DFT results

Q: What does r2SCAN on r2SCAN+rVV10 geometries give for a surface O atom (bonded to In, and to Mo of the adsorbate; 0.8 Å above the adsorbate-free surface's top heavy atom) beside the adsorbed product of the step O-H* + MoO2Cl2 → O-MoO2Cl* + HCl on hydroxylated cubic bixbyite In₂O₃(111) (3.4 bridging OH/nm²) (areal coverage of 0.56 per square nanometer) (remark: the product may have lower forms; less sure, as electrons probably drifted into a level that the hole pulls down)?
A: The Bader charge on O in the core-hole state, including the charge of the hole is -0.60 e.

Task: estimate the HISS result for F on N's site in wurtzite GaN in P63mc (net spin 1 μB at charge +1 and 0 μB at charge 0) (remark: one charge is never the lowest (negative U); such barriers missed their lab check, and real ones can be far lower).
Answer: classical electron capture barrier at charge +1 from the configuration coordinate diagram 0.00 eV, Marcus electron-capture barrier, q = +1 0.01 eV, ΔEb for hole capture, q = 0 (classical, from potential energy curves along the configuration coordinate) 0.67 eV and Marcus barrier height for hole trapping at the defect with charge 0 0.59 eV

Q: What does rev-vdW-DF2//r2SCAN+rVV10 give for the etch step Br2(g) → Br (held as an anion, near the surface but with no covalent bond to it) + Br (on 3 Mo) (Br2 breaking its Br-Br bond) on monolayer MoS2, with one top S in 16 missing (1.40 nm² slab model) (remark: not checked against measurements)?
A: The relative energy of the product (separated reactants = 0) is -2.12 eV.

Q: What does r2SCAN-D4//ωB97X-D3(BJ) give for the electron-induced heterolytic cleavage GeOI → GeO⁺ + I⁻ in the gas phase (remark: not checked against measurements)?
A: The thermodynamic threshold (T = 0 K) is 8.52 eV.

Task: estimate the DFT (r2SCAN) result for hydrogen in an interstitial position (Hᵢ) in zinc blende CdTe (lowest-energy structure on the migration pathway) (remark: not checked against measurements).
Answer: lowest principal value of the defect elastic dipole, q = +1, Fermi energy at the valence-band maximum (expansion positive) 5.1 eV, intermediate principal component of the defect elastic dipole in charge state +1, Fermi energy at the valence-band maximum, positive for a defect that expands the host 5.1 eV and P_max(q = +1, EF = E_VBM), largest eigenvalue of the elastic dipole tensor (positive = expansion) 6.0 eV

Q: What does RPBE ΔSCF on r2SCAN+rVV10 geometries give for a surface Mo atom (bonded to 10 Mo, and to O and C of the adsorbate; 0.1 Å above the adsorbate-free surface's top heavy atom) beside the adsorbed product of the step OMe* → O* + CH3* (earlier: OMe is adsorbed alone) on clean Mo(110) (areal coverage of 0.89 per square nanometer) (remark: the product may have lower forms)?
A: The Mo 3d5/2 binding energy (referenced to the Fermi level, calibrated to one measured line) is 227.89 eV and the Mo 3d5/2 binding energy shift relative to the substrate peak is 0.00 eV.

Task: estimate the PBE0-D3(BJ)/SMD//B3LYP-D4 result for the Ge(GeH₃)F₂-H + CH3CO3H reaction (Ge–H oxidation in water, Ge cluster model) (extra explicit H2O: 3, etchant: 1 mol/L, mechanism: one-step oxidation) (remark: this method missed its lab check).
Answer: G_rel of the reactant complex (RC) at 25 °C, with the infinitely separated reactants set to zero 26.5 kJ mol⁻¹, Gibbs energy of the transition state relative to the separated reactants (2 Ge-O bonds form, H-O forms, Ge-H breaks, O-O breaks and 2 H transfers, 25 °C) 107.6 kJ/mol and Gibbs energy ΔG of the post-reactive complex relative to the reactants at infinite separation (25 °C) -366.8 kJ mol⁻¹

Q: What does B2GP-PLYP-D3(BJ)//ωB97X-D3(BJ) give for the gas-phase dissociative electron attachment e⁻ + AsF5 → AsF4 + F⁻ (remark: not checked against measurements)?
A: The thermodynamic threshold (T = 0 K) is 0.92 eV.

Q: What does CCSD(T)//ωB97X-D3(BJ) give for the gas-phase dissociation SbH(NHMe)2 → Sb(NHMe)2 + H (remark: not checked against measurements)?
A: The BDE(0 K) is 2.76 eV.

Q: What does PBE0-D3(BJ) give for the gas-phase reaction AlH2(NMe2) → AlH + HNMe2 (remark: not checked against measurements)?
A: The Δ‡H at 298 K (one step) is 265.4 kJ mol⁻¹ and the ΔS^‡ for one step at 298 K, 1 bar is 11 J/(mol K).

Q: What does HSE06 on r2SCAN geometries give for the intrinsic stacking fault (ISF) on (111) in ZnTe in F-43m, no. 216 (n-type, carrier concentration 2×10²⁰ cm⁻³) (remark: not checked against measurements)?
A: The planar fault energy is 19.0 mJ/m².

Task: estimate the DFT (r2SCAN) result for an O atom (bonded to 4 In; 2.34 Å from the defect) at interstitial H (charge -1; as a hydroxyl; nearest metals Ga at 2.4 Å, In at 2.6 Å, In at 2.6 Å, Ga at 2.8 Å and In at 2.9 Å) in amorphous In-Ga-O with In:Ga = 2:1 (remark: such values missed their lab check; a learned potential made the glass; metals trap two of the electrons, and in HSE06 such forms are almost never as stable as charge +1).
Answer: NQCC C_Q for ¹⁷O 1.92 MHz and η (EFG) 0.48

Q: What does detailed balance with unit sticking on r2SCAN+rVV10//rev-vdW-DF2 give for AlCp adsorbed on Al/Sc-terminated Al3Sc(111) (remark: the same calculation in rev-vdW-DF2 missed its lab check on binding energies)?
A: The log10(kd/s⁻¹) for desorption at 200 °C is -5.7, the log10(kd/s⁻¹) for desorption at 300 °C is -2.0 and the log10(kd/s⁻¹) for desorption at 400 °C is 0.5.

Task: estimate the r2SCAN with half a core hole result for the mean spectrum of 8 random O atoms in amorphous indium gallium zinc oxide with an atomic ratio of In:Ga:Zn = 2:1:2 (defect-free quenched configuration #3, spectral broadening 1 eV, measured ZnO peak used as the energy calibration standard) (remark: not checked against measurements; a learned potential made the glass).
Answer: height of the only peak in the O K-edge absorption cross-section 1.03 Mb

Task: estimate the hybrid DFT (HSE06) result for a near-interfacial C DB (three back bonds to Si) with added H in a stack of SiO₂ on {0001}-oriented 4H-SiC (4H-SiC(000-1) C-face/SiO₂, interface no. 2, 1.0 Å on the semiconductor side) (remark: one site in one model; shallow levels aren't counted; a lower structure may be missing).
Answer: equilibrium defect charge for any Fermi-level position in the band gap of 4H-SiC 0.00 e

Q: What does DFT-PBEsol give for the band of the twist of CH2 bonded to C and S (mixed with the rock of CH3 bonded to C; wag of CH2 bonded to C and S; one mode per cell) at the reacting site after the step OH* + EtSH → SEt* + H2O on HfO₂(-111) (monoclinic, hydroxylated, terminal OH 2.3/nm², bridging OH 2.3/nm²) (A_cell = 1.3 nm²) (remark: such values missed their lab check in r2SCAN+rVV10; the product may have lower forms)?
A: The harmonic vibrational wavenumber ν̃ is 1200 cm-1.